Simulation summary

Crystal & Symmetry & Case & Theory & Remark & Result \\
\hline
a perfect crystal of fcc Rh & - & pulled normal to (111) at 0 K with the lateral lattice held and no shear, in its smallest cell, which allows no slip, tension positive & RPBE & - & normal stress (at 0% strain) 0.1 GPa; normal stress (at 3% strain) 12.4 GPa; normal stress (at 6% strain) 21.3 GPa; normal stress (at 9% strain) 27.5 GPa; normal stress (at 12% strain) 31.5 GPa; normal stress (at 15% strain) 33.8 GPa \\
gaseous CoCl2Br & - & name: bromodichlorocobalt & ωB97M-V//ωB97X-D3(BJ) & - & change in the cation's energy on relaxing from the neutral's geometry (the cation is rearranged) -0.80 eV \\
La in place of Ba at the 180° domain wall on (100) in tetragonal BaTiO3 & - & with a and b clamped to SrTiO3, charge +1, defect at (0, 0, 0) of the non-polar parent's cell, one defect per 65 Å² of wall, wall moving held flat & r²SCAN+rVV10 & not checked against measurements & barrier for the same area of wall without the defect 0.296 eV \\
amorphous InGaZnO$_{4}$ (a-InGaZnO$_{4}$) & - & O atom (bonded to 3 In and 1 Zn at 2.03 to 2.24 Å), melt-quench model no. 5, without defects & LAK on r²SCAN geometries & such values missed their lab check; a learned potential made the glass & quadrupole coupling C_Q of ¹⁷O 2.52 MHz \\
Si(OH)$_{2}$ + OH⁺ product channel in the gas-phase dissociation of Si(OH)$_{3}$⁺ & - & - & ωB97M-V//ωB97X-D3(BJ) & not checked against measurements & dissociation energy at 0 K 9.60 eV \\
adlayer of RuCp on Ru(10-15) & - & slab area 1.35 × 10⁻¹⁴ cm² per cell & optB88-vdW//rev-vdW-DF2 & not checked against measurements; at best metastable in rev-vdW-DF2 & mean formation energy per adsorbate (3.7 per nm², against Ru(s), CH4(g) and H2(g)) 4.68 eV \\
amorphous In-Ga-Zn-O (In:Ga:Zn = 10:1:1) & - & In atom (neighbours O at 2.15, 2.16, 2.18, 2.22 and 2.61 Å; H at 1.90 Å; nearest metal In at 3.06 Å; 1.9 Å from the defect) at an O vacancy holding one H (charge +1; as H on metal; the missing O was bonded to 3 In; nearest metals In at 2.1 Å, In at 2.3 Å, In at 2.4 Å, In at 2.9 Å and Zn at 3.2 Å) & LAK ΔSCF on r²SCAN geometries & not checked against measurements; a learned potential made the glass; without the cell's charged background, about 0.2 eV higher per unit of positive charge & core-level In 3d binding-energy shift (relative to its element's mean in the defect-free film) 0.66 eV \\
niobium monophosphide & I4$_{1}$md, no. 109 & freestanding [100]-oriented nanowire, 0.49 nm in diameter,, Nb$_{2}$P$_{2}$ per period, 4 atoms in total & r2SCAN & - & mean change in bond length on relaxing from the ideal cut -1.8 %; largest distance between nuclei across the wire 3.7 Å \\
carbon & Fd-3m, no. 227 & (100) facet, 19.6 Å thick slab, cleaved between atomic planes separated by 0.89 Å, reconstructed in a 2.52 Å × 5.03 Å surface cell, topmost C atom & r2SCAN & - & Bader charge 0.02 e; shortest C-C distance 1.374 Å \\
Heusler ScCu2In & Fm-3m & averaged over orientations, single crystal with fully diffuse surfaces & PBEsol + a Boltzmann size-effect model & not checked against measurements; its bulk resistivity comes from a calculation that missed its lab check & square-wire resistivity at 295 K (5 nm wide) 40.9 μΩ cm; square-wire resistivity at 295 K (10 nm wide) 27.2 μΩ cm; square-wire resistivity at 295 K (20 nm wide) 20.4 μΩ cm; square-wire resistivity at 295 K (50 nm wide) 16.4 μΩ cm \\
amorphous GaZnO_x (Ga/Zn = 1/2) & - & O atom (bonded to 4 Zn at 1.93 to 2.02 Å), melt-quench model no. 1, without defects & r2SCAN & such values missed their lab check; a learned potential made the glass & quadrupole coupling C_Q of ¹⁷O -1.83 MHz; field-gradient asymmetry η 0.88 \\
polar orthorhombic (Pca21) ZrO2 with Er on 6.25% of the cation sites and compensating vacancies on 1.56% of the O sites & - & (001) film at -2% biaxial strain, one quasi-random Zr30Er2O63 cell & r2SCAN & not checked against measurements & lattice constant a 5.189 Å; lattice constant b 4.985 Å; lattice constant c 5.192 Å \\
porous OSG low-k dielectric (SiCOH) with Si:CH3 = 3:2 (represented by Si$_{27}$C$_{18}$O$_{45}$H$_{54}$) & - & one Ne atom, in the limiting constriction of one cell, whose centre lies 2.93 Å from the nearest atom of the undistorted network, shortest contact 2.93 Å for Ne···H & rev-vdW-DF2 on r²SCAN+rVV10 geometries & not checked against measurements; the glass is a bond-switching model; what the saddle joins is unconfirmed; a lower path may be missing & barrier to permeation (highest point of the easiest path through the glass, relative to the free gas) -0.04 eV; barrier to diffusion (highest point of the easiest path through the glass, relative to the lowest site) 0.04 eV \\
bare tungsten(110) & - & reaction Mo(CO)6 → Mo(CO)5* + CO* at a full inhibitor layer of butyltrihydroxysilane (bound by Si(nBu)(OH)3 → SiC4H11O3* + ½ H2; 5.4 per nm²), less one molecule per cell,, 1.48 nm² periodic slab, gas held at 10 Pa & transition-state theory on optB88-vdW//r²SCAN+rVV10 & not checked against measurements; from a constrained structure, not a true saddle; other bonds change too; the inhibitors move aside, over an unknown barrier; the reference layer relaxed to a lower form; with estimated vibrations & log10 of the reverse rate constant in s⁻¹ (250 °C) 5.0 \\
the reaction Ti(N(CH3)2)2Cl* + AlH(CH3)2Cl* → TiH(N(CH3)2)2Cl* + Al(CH3)2Cl* on Al-terminated Al3Ti(110) & - & - & optB88-vdW//rev-vdW-DF2 & the same calculation in rev-vdW-DF2 missed its lab check; only an estimate, as no saddle converged & activation barrier from the separately adsorbed reactants 0.41 eV \\
α-cristobalite SiO$_{2}$(101) with 4.9 single Si-OH groups per nm² & - & reaction O-HfCl3* + tBuOH → O-HfCl2(OtBu)* + HCl (co-reactant's ligand exchange; following O-H* + HfCl4 → O-HfCl3* + HCl; the grafted Hf is bonded to one O and one OH of the surface), slab model with a 1.63 nm² lateral cell & transition-state theory on ωB97M-V//r²SCAN+rVV10 & r2SCAN+rVV10 missed its lab check on barriers; the products lie above the transition state & log10 of the rate constant of crossing the barrier in s⁻¹ (from the adsorbed state, 100 °C) 0.1; log10 of the rate constant of crossing the barrier in s⁻¹ (from the adsorbed state, 200 °C) 2.7; log10 of the rate constant of crossing the barrier in s⁻¹ (from the adsorbed state, 300 °C) 4.3; log10 of the rate constant of crossing the barrier in s⁻¹ (from the adsorbed state, 400 °C) 5.5 \\